DFT results

At the PBEsol level, TiVTa2O8 [No. 44] shows a V/N of 11.0 Å3/atom.
At the HSE06 level, CdMg3S3Se [No. 160] shows a V/N of 24.3 Å3/atom.
At the BEEF-vdW level, ReB2 [R-3m] (+1.6% biaxial strain in the (10-10) plane, other dimensions held) shows a mean density of states in a window of roughly ±0.2 eV centred on EF of 0.319 states/eV per atom, an energy difference ΔE with respect to the unstrained lattice of 10.99 meV per atom and an average in-plane normal stress (+ tensile, − compressive) of 11.91 GPa.
According to r²SCAN, YWF6 [Fm-3m] has a crystallographic density Dx of 4.302 g/cm³, an average nearest-neighbor distance ⟨dNN⟩ of 2.052 Å, an a of 8.421 Å and a mean distance d_avg of the 6 nearest atoms from the Y site of 2.176 Å.
According to SCAN, NaAg3SnSe4 [No. 215] has a formation energy of -0.27 eV per atom.
At the SevenNet-l3i5 (machine-learned potential) level, CdMg2STe2 [No. 21] (remark: without LO-TO splitting) shows a highest-frequency Γ mode without LO–TO splitting of 284 cm^-1.
According to rVV10, selenium (Se) [No. 12] (at 2 gigapascals) has a minimum optical phonon frequency ω_min at the Γ point (imaginary modes negative) of 69.39 cm^-1.
According to PBEsol, Zr4NiSn [No. 97] (constrained to the Zr4NiGe lattice) has a mean density of states in a window of roughly ±0.2 eV centred on EF of 1.078 states/eV per atom, a directionally averaged bare plasma frequency of 2.677 eV, a bare in-plane plasma frequency ωp,ab of 2.451 eV, a ħω_p,c of 3.079 eV, an orientationally averaged ρλ figure of merit of 17.97 10⁻¹⁶ Ω m² and a ρλ figure of merit for basal-plane transport of 20.15 10⁻¹⁶ Ω m².
According to PBEsol, ordered Sn0.2Ge0.8 [No. 74] has a transverse acoustic velocity vT in polycrystalline form of 2.594 km/s and an elastic-constant Debye temperature TD of 292.6 K.
According to MACE-MPA-0 (machine-learned potential), Mg3PtAu2 [No. 123] has a V/N of 17.2 Å3/atom.
At the LDA level, Sc2TiGeO7 [Cm] (remark: doubtful) shows a reciprocal of the direction-averaged inverse hole effective mass of 3.761 m_0.
At the r²SCAN level, ordered Ga0.2Al0.8N [No. 71] shows a reciprocal of the direction-averaged inverse hole effective mass of 0.664 m_0.
According to r2SCAN+D3(BJ)-ATM, Hg2Cu3S3Te2 [No. 160] has a formation energy of -0.15 eV per atom.
According to PBEsol, SrMg2P2 [No. 164] (+0.8% axial strain in the [0001] direction) has a theoretical band gap of 1.35 eV.
At the PBEsol level, Ga3BNAs3 [No. 8] shows a V/N of 17.4 Å3/atom.
According to PBEsol+DMFT, Ti4AgAl3 [I4/mmm] has a largest persistent d-electron local moment in the paramagnet of 0.338 Bohr magnetons, a max. d-shell μ_inst of 1.684 Bohr magnetons and a quasiparticle mass enhancement factor m*/mb of 1.388.
At the PET-OMAD-S (machine-learned potential) level, Ca2MgSbAs [No. 36] shows a B0 of 41 GPa.
At the r²SCAN level, In4N2PAs [No. 82] (under biaxial strain of +3% in the (001) plane) shows a V/N of 20.9 Å3/atom.
According to HSE06, Pd3Rh [No. 221] has a minimum optical phonon frequency ω_min at the Γ point (imaginary modes negative) of 160.2 cm^-1.
At the PBEsol level, BeZn3Te4 [No. 115] shows a static dielectric constant of 10.8.
According to HISS, Fr4Na4Te3Se [I4mm] (+2% uniaxial strain along [110]) has a theoretical minimum direct band gap of 2.786 eV, an energy difference ΔE with respect to the unstrained lattice of 1.116 meV per atom and a σ (uniaxial, tension positive) of 0.453 GPa.
According to EAM (force field), Ta2Ag [No. 129] (remark: doubtful: it relaxed to a cell whose proportions differ from the given one's by over 8%) has an elastic stiffness c44 of 75.41 GPa, a Poisson's ratio νH in the Hill approximation of 0.346, a polycrystalline longitudinal sound velocity of 3.877 km/s, a transverse acoustic velocity vT in polycrystalline form of 1.883 km/s and an elastic-constant Debye temperature TD of 239.3 K.
At the PBEsol level, KSbTe2 [P4mm] shows a V/N of 38.4 Å3/atom.
According to PBEsol, Sc2MnAuC [No. 123] (remark: not the ground state; doubtful: the cells may be in different spin or electronic states, so their differences needn't come from the stated change) has a V/N of 15.1 Å3/atom.
According to HSE06, chalcopyrite cadmium germanium phosphide (-0.5% axial strain in the [001] direction) has a theoretical minimum direct band gap of 1.670 eV, an energy difference ΔE with respect to the unstrained lattice of 0.109 meV per atom and a σ (uniaxial, tension positive) of -0.308 GPa. In the lab, unstrained CdGeP2 (I-42d) shows a band gap of 1.8 eV (0 K).
According to AM05+SOC, PdNi2Tl [No. 123] has a net magnetic moment μ of 0.17 Bohr magnetons per atom.
According to PET-MAD-S 1.6+D3(BJ) (machine-learned potential), RbCaH2F [No. 123] (-0.8% axial strain in the [100] direction) has a V/N of 17.6 Å3/atom.
According to PBEsol, K2Na2SnO4 [No. 12] (remark: doubtful) has an average ε∞ of 3.495 and a long-wavelength refractive index n∞ averaged over polarisation directions of 1.869.
At the PBEsol level, AuPdCuSn [No. 119] shows a theoretical band gap of 0.00 eV.
At the Hartree-Fock level, KSnFI2 [No. 11] shows a theoretical minimum direct band gap of 8.714 eV.
According to r²SCAN, CaMgYWO6 [No. 8] has a formation energy of -2.89 eV per atom.
At the PBEsol level, NiCuAl [No. 63] shows a B0 of 169 GPa.